{"formula": "LaCoNiAs₂", "sg": "Cmme, #67", "case": "Ga replacing As (4-fold site), on 1 of 12 sublattice sites", "xc": "DFT (PBEsol)", "energy of substitution [eV]": 0.8}
{"formula": "Ti₃Nb₂", "sg": "I4/mmm, #139", "case": "neutral H in an interstitial position, Nb-rich case, periodic cell with 25 atoms", "xc": "DFT (PBEsol)", "formation enthalpy [eV]": -0.6}
{"formula": "Rb₂SeF₄Br₂", "sg": "I4/mmm, #139", "case": "Cs replacing Rb, on 1 of 8 sublattice sites", "xc": "mBEEF", "remark": "doubtful: it includes the strain energy of another functional's geometry", "energy of substitution [eV]": 0.0}
{"formula": "Lu₄CS₃", "sg": "Cmmm, #65", "xc": "DFT (PBEsol)", "formation energy from the elements [eV per atom]": -1.7}
{"formula": "InGa₂As₃", "sg": "C2, #5", "xc": "HSE06 hybrid DFT", "computed minimum direct energy gap [eV]": 0.873}
{"formula": "PdZn5", "sg": "P-62m", "case": "(10-10) surface, 16.3 Å film", "xc": "DFT (PBEsol)", "average DOS within approximately ±0.2 eV of the Fermi level [states/eV per atom]": 0.206}
{"formula": "Cu₄GaGe", "sg": "C2/m, #12", "case": "neutral Ga-on-Cu antisite (next to 7 Cu, 4 Ga and 1 Ge), 24 atoms per supercell", "xc": "DFT (PBEsol)", "average DOS within approximately ±0.4 eV of the Fermi level [states/eV per atom]": 0.227}
{"formula": "CaAlSiH", "sg": "P3m1", "case": "(11-20) surface, 4.1 Å film", "xc": "DFT-LDA", "remark": "doubtful: it includes the strain energy of another functional's geometry", "surface energy [J/m²]": 1.1}
{"formula": "CaBiS₂Br(100) surface", "sg": "C2/m, #12", "case": "t_film = 13.2 Å", "xc": "rSCAN", "remark": "doubtful: it includes the strain energy of another functional's geometry", "surface energy [J/m²]": 0.4}
{"formula": "IrCu₂Al₉", "sg": "P4/mmm, #123", "case": "neutral missing Cu atom, supercell size: 48 atoms, reference: pure elements", "xc": "r2SCAN-L", "remark": "doubtful: it includes the strain energy of another functional's geometry", "formation enthalpy [eV]": 0.6}
{"formula": "YRu2Ge2", "sg": "I4/mmm", "case": "(100) surface, 4.2 Å film", "xc": "BEEF-vdW", "computed E_gap [eV]": 0.0}
{"formula": "Mo2S3Te", "sg": "P-3m1", "case": "Br substituting for Te, 1 in 6", "xc": "HSE06+D3(BJ)", "computed largest energy gap near the Fermi level [eV]": 0.211, "computed E_LUMO − E_HOMO [eV]": 0.000}
{"formula": "α-MoO₃", "sg": "Pnma, #62", "case": "Mn replacing Mo, 12.5% Mn-doped", "experiment": "undoped MoO3 (Pnma): optical gap 3.1 eV (commercial sample, approximate, optical absorption edge)", "xc": "rVV10", "computed largest energy gap near the Fermi level [eV]": 0.331, "computed E_LUMO − E_HOMO [eV]": 0.331}
{"formula": "orthorhombic perovskite SmRhO₃(100) surface", "case": "t_film = 5.7 Å", "xc": "MACE-MPA-0 (machine-learned potential)", "surface energy [J/m²]": 1.3}
{"formula": "Li4Ca3Si2N6", "sg": "C2/m", "case": "neutral Ca vacancy (12-fold site), 30-atom cell", "xc": "DSH", "computed largest energy gap near the Fermi level [eV]": 2.586, "net magnetic moment of the simulation cell (spin only) [Bohr magnetons]": 2, "maximum local spin moment [Bohr magnetons]": 0.297}
{"formula": "Sc₃Rh₂Pt", "sg": "P4/mmm, #123", "xc": "OFR2", "average DOS within approximately ±0.4 eV of the Fermi level [states/eV per atom]": 0.483}
{"formula": "Al₂PSb", "sg": "R3m, #160", "case": "neutral missing Al atom (next to 3 P and 1 Sb), supercell size: 72 atoms, reference: pure elements", "xc": "r2SCAN+D3(BJ)", "remark": "doubtful: it includes the strain energy of another functional's geometry", "formation enthalpy [eV]": 3.4}
{"formula": "CoNiCu₃Al₅(110) surface", "sg": "P4mm, #99", "case": "t_film = 8.2 Å", "xc": "HSEsol", "net magnetic moment μ [μB/atom]": 0.1}
{"formula": "Ag₉Ga₂Sn₁₆", "sg": "Cm, #8", "case": "closely spaced dopants", "xc": "r2SCAN meta-GGA", "shortest Ga–Ga distance [angstrom]": 2.963}
{"formula": "Zr₄NiCu(100) surface", "sg": "I422, #97", "case": "t_film = 6.5 Å", "xc": "DFT-LDA", "remark": "doubtful: it includes the strain energy of another functional's geometry", "surface energy [J/m²]": 2.1}
{"formula": "HfMoSn₂Se₈", "sg": "C2/m, #12", "case": "2D sheet, layer number N = 1", "xc": "rVV10", "remark": "not the ground state", "formation energy from the elements [eV per atom]": -0.4}
{"formula": "TaPt9Cu2", "sg": "P4/mmm", "case": "neutral Ta-on-Cu antisite, 24-atom cell, from the pure elements", "xc": "SOGGA", "remark": "doubtful: it includes the strain energy of another functional's geometry", "formation enthalpy [eV]": -3.2}
{"formula": "Pb₃SSe₂(010) surface", "sg": "P2₁/m, #11", "case": "t_film = 4.3 Å", "xc": "DFT (PBEsol)", "surface energy [J/m²]": 0.3}
{"formula": "MgHfPtPd", "sg": "F-43m", "case": "(110) surface, 9.1 Å film", "xc": "r2SCAN meta-GGA", "mean NN distance [angstrom]": 2.701, "extent of the slab's atomic coordinates along the surface normal [angstrom]": 7.185, "separation of the closest pair of atoms [angstrom]": 2.642}
{"formula": "Hf₂AlSi₂", "sg": "Immm, #71", "xc": "DFT (PBEsol)", "bulk modulus K [GPa]": 147}
{"formula": "WRhNi6", "sg": "I4/mmm", "case": "(100) surface, 3.6 Å film", "xc": "HSE06 hybrid DFT", "remark": "doubtful: it includes the strain energy of another functional's geometry", "surface energy [J/m²]": 2.0}
{"formula": "SrCd6Zn2Ag2", "sg": "Amm2", "xc": "PET-OMat-S (machine-learned potential)", "atomic volume [Å³ per atom]": 23}
{"formula": "Zr2Co3Si5", "sg": "C2/c", "case": "Ge substituting for Si (site 1 of 3), 1 in 20", "xc": "MACE-MPA-0 (machine-learned potential)", "energy of substitution [eV]": 0.7}
{"formula": "Ba₃Al₂Ge₂", "sg": "Immm, #71", "xc": "SevenNet-0 (machine-learned potential)", "atomic volume [Å³ per atom]": 33}
{"formula": "PtV₂Te₆", "sg": "C2/m, #12", "case": "2D sheet, 2-layer", "xc": "HISS", "electron work function [eV]": 5.3}
{"formula": "Ti₄AlCN₂", "sg": "P6₃/mmc, #194", "xc": "DFT (PBEsol)", "average DOS within approximately ±0.4 eV of the Fermi level [states/eV per atom]": 0.412, "G_VRH [GPa]": 149.2, "polycrystalline Young's modulus (Hill) [GPa]": 359.5, "elastic constant C11 [GPa]": 406.9, "elastic constant C12 [GPa]": 87.49, "elastic constant C13 [GPa]": 118.7}
{"formula": "Sc₄Al₃N₇", "sg": "Cm, #8", "case": "neutral missing Al atom (site 1 of 3), 42 atoms per supercell", "xc": "HISS", "remark": "doubtful: the moment doesn't fit the electron count, so bands are partly filled on this k-mesh", "computed largest energy gap near the Fermi level [eV]": 1.166, "computed E_LUMO − E_HOMO [eV]": 0.000, "net magnetic moment of the simulation cell (spin only) [Bohr magnetons]": 2, "maximum local spin moment [Bohr magnetons]": 0.593}